DFT results

## Zr2TiAg (P4/mmm)
DFT-r2SCAN results
Zr 4d partial density of states at the Fermi level per eV per Zr atom: 1.00
Ti 3d partial density of states at the Fermi level per eV per Ti atom: 0.58
Ag 4d partial density of states at the Fermi level per eV per Ag atom: 0.032

## uranyl pyrovanadate (P21/c)
DFT-r2SCAN results
average net Bader charge per U atom: 3.08 e
average net Bader charge per V atom: 2.29 e
average net Bader charge per O atom: -0.98 e

## Sr2AgAu2 (Immm)
DFT-r2SCAN results
remark: metallic, and in good metals electrons carry most of the heat
B/G: 2.52
P-wave velocity V_P: 3.03 km s⁻¹
shear sound velocity: 1.55 km s⁻¹
average speed of sound: 1.73 km s⁻¹
T_Debye: 173 K
glass limit of κ_lat: 0.38 W/m·K

## Ag3FeF7 (Cm)
r²SCAN+U results
mean Ag Bader volume: 17.7 Å³
mean Fe Bader volume: 7.3 Å³
mean F Bader volume: 12.9 Å³